Calculated properties

r²SCAN+rVV10 predicts that the band of the bend of NH bonded to Hf and Si (mixed with the wag of NH2 bonded to Si; the lower in wavenumber of 2 such; one mode per cell) at the reacting site after the step N-H* + HfCl4 → N-HfCl3* + HCl on fully passivated Si(100)-2×1 with one NH2 on each dimer atom along one side of the row and one H on each along the other (computational cell 1.2 nm² in area) (remark: not checked against measurements; this method's intensities are noisy on Si and Ge, and weak ones by twofold or more; the product may have lower forms) has an infrared intensity I⊥ (per cell, field perpendicular to the surface plane) of 5.7 km/mol.
r²SCAN-D4//ωB97X-D3(BJ) gives dissociative electron attachment to gas-phase WSCl yielding WS⁻ + Cl (remark: not checked against measurements; includes a large, rough spin-orbit shift; a ground state's spin is unsure) a 0 K thermochemical threshold energy of 3.45 eV.
transition-state theory on r²SCAN+rVV10 gives the reaction GeCl4(g) → GeCl3* + Cl* (dissociative adsorption) at the two atoms of one dimer (bare Ge and bare Ge) on otherwise H-passivated Si(001)-2×1 surface (slab model with a 2.36 nm² lateral cell) (remark: this method missed its lab check on barriers) a log10 k (s⁻¹) for barrier crossing from the adsorbed state, 800 °C of 11.4 and a log10 k (s⁻¹) for barrier crossing from the adsorbed state, 1000 °C of 11.5.
PBEsol gives the step running along the [1-11] direction on the (110) facet of W (Im-3m, no. 229) (unreconstructed monolayer-high step modeled by a (6 5 -1) vicinal slab with 14.2 Å terraces, at the W site having 8 neighbors within a radius of 3.28 Å) a displacement u⊥ from the bulk lattice site (normal to the vicinal plane, positive outwards) of -0.18 angstrom, an average bond length change relative to bulk of -2.6 % and a mean energy of the filled d states (EF set to zero) of -2.25 eV.
LAK on r²SCAN geometries predicts that an O atom (bonded to 1 In, 1 Ga and 1 Zn; 2.42 Å from the defect) at an O vacancy holding two H (charge 0; as two H on metals; the missing O was bonded to 1 In and 2 Ga; nearest metals Ga at 1.6 Å, In at 2.2 Å, Ga at 2.5 Å, Zn at 2.9 Å and Ga at 3.6 Å) in low-density a-InGaZnO4 (ρ = 5.53 g/cm³) (remark: such values missed their lab check; a learned potential made the glass) has a ¹⁷O quadrupole coupling constant (C_Q) of 4.81 MHz.
r²SCAN + Boltzmann transport with a constant mean free path gives Zr2Al4C5 (R-3m, no. 166) (r2SCAN-relaxed structure) (remark: not checked against measurements) a Δρ⊥/ρ0 (orbital, averaged over three axes, Bλ = 100 T·nm) of 1.7 %, a Δρ⊥/ρ0 (orbital, averaged over three axes, Bλ = 1000 T·nm) of 55 %, an orbital Δρ∥/ρ0 averaged over three axes at Bℓ = 100 T·nm of 0.68 % and an orbital Δρ∥/ρ0 averaged over three axes at Bℓ = 1000 T·nm of 12 %.
HSE06 predicts that O vacancy in the vicinity of the a-InGaZnO4/a-SiO2 interface (2.2 Å into the amorphous InGaZnO4 from interface 2, total charge +1, reaction: H in the O vacancy → the vacancy + H on a nearby anion) (remark: one path at one site in one model; not checked against measurements) has an activation barrier in the forward direction of 1.29 eV.
ωB97X-D3(BJ) gives gaseous VO(OMe)2⁺ (singlet, cation of: dimethoxooxovanadium) a Hirshfeld charge q(V) of 0.98 e, a q_Hirshfeld(terminal O on central V) of -0.19 e and a Hirshfeld charge summed over the atoms of a single methoxo ligand of 0.10 e.
r²SCAN with HSE06 band edges predicts that substitutional titanium on the hafnium site (TiHf) in HfZrO4 (Cmmm, no. 65) (remark: the carriers may be the host's own; a charge may not be stable; a further charge may be stable; this method missed its lab check) has a minimum stable charge state of -2 e.
r²SCAN with HSE06 band edges predicts that substitutional titanium on the boron site (TiB) in BN (F-43m, no. 216) (under the most favourable growth conditions for the dopant, Δμ_Ti = -1.97 eV and Δμ_B = -0.7 eV relative to the elemental phases) (remark: not converged with the cell's size; not checked against measurements) has a formation energy (charge +1, Fermi level at VBM) of 3.89 eV, a formation energy (charge 0, Fermi level at VBM) of 7.53 eV, a formation energy (charge -1, Fermi level at VBM) of 13.09 eV and a formation energy ΔEf with the Fermi level at the center of the bandgap of 6.78 eV.
harmonic transition-state theory on optB88-vdW//rev-vdW-DF2 predicts that Ti(NH2)(HF)F2* dissociation into Ti(NH2)F2* and HF* on the N/Ti-terminated TiN(100) surface (remark: the same calculation in rev-vdW-DF2 missed its lab check on barriers; freeing the products takes more than this barrier; a reactant or product has no intact minimum) has a 200 °C forward rate constant, log10(k/s⁻¹) of 9.5, a 300 °C forward rate constant, log10(k/s⁻¹) of 10.1 and a 400 °C forward rate constant, log10(k/s⁻¹) of 10.6.
r2SCAN gives the Ia-3 phase of In2O3 in which niobium substitutes for 6.25% of the indium atoms (1.9×10²¹ dopants per cm³) (periodic array of neutral dopants, site beside 6 O, at the undoped r2SCAN lattice, a competing form, moved to the site beside 6 O, site symmetry -3) (remark: not checked against measurements) an energy relative to the preferred form with site symmetry 2 of 0.06 eV, an average distance from Nb to its nearest neighbors of 2.077 angstrom, a magnitude of the Nb off-centring from the lattice site of 0.00 angstrom and a total magnetization per dopant atom of 1.01 Bohr magnetons.
ωB97M-V/SMD//B3LYP-D4 predicts that the aqueous cleavage of the Ge-Ge bond of GeH2(GeH3)-GeH3 (a cluster model of germanium) by water (helped by ethylenediamine) (3 extra explicit H2O, [etchant] = 1 M, direct route, no adduct) (remark: this method missed its lab check; no saddle was found, so a constrained structure stands in for it) has an electronic energy of the first transition state relative to the separated reactants (Ge-O forms, Ge-Ge breaks and 2 H transfers) of 60.9 kJ/mol.
r2SCAN gives the coherent twin boundary on (111) in Ge (Fd-3m) (under 2% compressive biaxial strain in the plane, repeated every 36 Å) (remark: not checked against measurements; a shift away from the gap comes only from the repetition) a calculated bandgap narrowing of -0.036 eV, a ΔE_VBM (E_VBM minus that of the perfect crystal) of 0.020 eV and a ΔEc relative to the perfect crystal (positive = higher in energy) of 0.056 eV.
r²SCAN+rVV10 predicts that an S vacancy with added 2 F near the interface of amorphous SiO2 on monolayer MoS2 (interface 1, 1.5 Å deep in the monolayer MoS2) (remark: one site in one model; a nearby site is lower; a lower state of another sort isn't counted; not checked against measurements) has a binding energy (positive if bound) relative to 2 separate atoms of interstitial F 0.3 Å into the amorphous SiO2 (Fermi level at the VBM of monolayer MoS2) of 3.00 eV.
HSE06 predicts that N on O's site in α-Al2O3 (R-3c) (in its lowest form at each charge) (remark: not checked against measurements) has a relaxation volume at charge -1, Fermi level at the top of the valence band of 3.2 Å^3, a relaxation volume in charge state -1 with the Fermi level at the conduction band minimum of -5.0 Å^3, a linear strain dependence of the formation energy under in-plane biaxial tension on (001), defect charge -1, Fermi level pinned at the valence band edge of -170 meV/%, a strain derivative of the defect formation energy for uniaxial stress along [100] (tensile strain positive), charge state -1, EF at the VBM, minimum over defect orientations of -65 meV/% and a formation energy change per unit tensile strain under [100] uniaxial stress, highest value over orientations, q = -1, EF at the valence band maximum of -49 meV/%.